[DFT (r2SCAN)] NbMo₃Al₂C₂ (niobium molybdenum aluminum carbide) [P3m1], neutral Al antisite on the Mo site (site 3 of 3), calculated in a cell of 32 atoms: near-Fermi-level density of states (DOS, window half-width ≈ 0.4 eV) = 0.496 states/eV per atom
[DFT (r2SCAN)] Ge₃Si₂C [I4̄m2], neutral Ge vacancy (next to 4 Si), calculated in a cell of 54 atoms: average outward relaxation of the first-neighbor shell around the defect = -0.353 Å, maximum host-atom displacement Δr_max = 0.491 Å
[MACE-MPA-0 (machine-learned potential)] B20 PtAl [P213], Ru substituting for Pt, 1 in 16: substitution energy E_sub = 0.79 eV
[DFT-PBEsol] Na₂Li₂RuO₄ (sodium lithium ruthenium oxide) [C2/m], Hg on the Li site, 1 in every 6 substituted (remark: not the ground state): M_tot per cell = 6.908 μB, maximum atom-resolved spin moment = 1.301 μB
[hybrid DFT (HSE06)] Ta5WMo6 [Immm], neutral N interstitial, 24-atom cell: near-Fermi-level density of states (DOS, window half-width ≈ 0.4 eV) = 0.447 states/eV per atom
[PET-OMat-S (machine-learned potential)] Cr₂Pd₉Sb (chromium palladium antimonide) [P4/mmm], neutral Pd vacancy (site 2 of 4), supercell size: 24 atoms, reference: pure elements: defect formation energy = 1.62 eV
[DFT (r2SCAN)] tetragonal Cu₃AsS₄, O on the S site, 1 in every 16 substituted (remark: doubtful: the average over energy may be far from the value at the Fermi level itself, and can even change the other way): near-Fermi-level density of states (DOS, window half-width ≈ 0.4 eV) = 0.167 states/eV per atom
[hybrid DFT (HSE06)] Mg-La-Zn compound Mg₂LaZn₂ [I4/mmm], (100) surface plane, thickness t = 6.5 Å: near-Fermi-level density of states (DOS, window half-width ≈ 0.2 eV) = 0.626 states/eV per atom
[DFT (r2SCAN)] RbKZnGe (rubidium potassium zinc germanide) [Amm2], Ba on the K site, 1 in every 8 substituted (remark: doubtful): M_tot per cell = 0.000 μB, maximum atom-resolved spin moment = 0.000 μB
[DFT (r2SCAN)] NiAuZn3 [P21/m], (010) surface, 3.7 Å film: near-Fermi-level density of states (DOS, window half-width ≈ 0.2 eV) = 0.411 states/eV per atom
[hybrid DFT (HSE06)] GdPt₂Si₂ (gadolinium platinum silicide) [P4/nmm], (100) surface plane, thickness t = 6.3 Å: calculated energy gap = 0.00 eV
[HSEsol] Sc-Au-Sn compound ScAuSn [P6₃mc], (101̄0) surface plane, thickness t = 15.7 Å: near-Fermi-level density of states (DOS, window half-width ≈ 0.2 eV) = 0.266 states/eV per atom
[MACE-MPA-0 (machine-learned potential)] Cr-Zn compound CrZn₄ [I4/m]: formation energy = 0.11 eV atom⁻¹
[DFT (r2SCAN)] Hf2NbMo3 [R-3m], W substituting for Hf, 1 in 8: near-Fermi-level density of states (DOS, window half-width ≈ 0.4 eV) = 0.565 states/eV per atom
[MACE-MPA-0 (machine-learned potential)] Y₂NiN₂ (yttrium nickel nitride) [I4/mmm] (remark: without LO-TO splitting): highest optical phonon frequency at Γ = 511 1/cm
[r2SCAN+SOC] Ti₂W₄CN₅ [P3m1], neutral N vacancy (site 1 of 5), calculated in a cell of 48 atoms: near-Fermi-level density of states (DOS, window half-width ≈ 0.4 eV) = 0.370 states/eV per atom
[optB88-vdW] Ti2PtAgAl2 [P-6m2], (11-20) surface, 4.4 Å film: near-Fermi-level density of states (DOS, window half-width ≈ 0.2 eV) = 1.366 states/eV per atom
[PET-OMAD-S (machine-learned potential)] ordered Y₂AgIn₀.₅Ga₀.₅ [R3̄m], (112̄0) surface plane, thickness t = 7.7 Å: γ_surf = 0.98 J m⁻²
[PET-OMAD-S (machine-learned potential)] V-Mo compound V₇Mo₂ [C2/m] (remark: without LO-TO splitting): highest optical phonon frequency at Γ = 272 1/cm
[DFT (r2SCAN)] Au-Cu-Zn compound AuCu₁₄Zn [Amm2]: cell length a = 8.394 Å, unit-cell parameter b = 5.141 Å, lattice constant c = 8.906 Å
[DFT (LDA)] NaZrS2 [R-3m], (11-20) surface, 7.2 Å film: near-Fermi-level density of states (DOS, window half-width ≈ 0.2 eV) = 0.385 states/eV per atom
[DFT-PBEsol] LaY3Ga4 [P4/mmm], Al substituting for Ga, 1 in 16: near-Fermi-level density of states (DOS, window half-width ≈ 0.4 eV) = 0.512 states/eV per atom
[vdW-DF-cx] BaAg2F12 [P-4m2] (remark: doubtful): harmonic average of the effective mass of holes over crystal directions = 2.131 m_0
[hybrid DFT (HSE06)] Ca₂CrNbO₆ (calcium chromium niobium oxide) [P2₁/c], (010) surface plane, thickness t = 11.0 Å (remark: not the ground state): calculated energy gap = 3.10 eV